Simulation summary

C₁₂H₈CuN₈NiO₄ (#15) | DFT-HSE06 | theoretical smallest valence-to-conduction band separation at the same k-point: 3.44 eV
Ba₂SmReO₆ (#225) | DFT-r2SCAN | Re-site m_spin magnitude (incl. SOC, excl. 4f moments): 0.84 Bohr magnetons
Mn₂₂NiC₆ (#225) | DFT-r2SCAN | magnetic moment per atom: 0.00 μ_B/atom
fluorite-type terbium dihydride | DFT-r2SCAN | elastic modulus c11: 138 GPa | elastic modulus c12: 61.5 GPa | elastic modulus c44: 74.5 GPa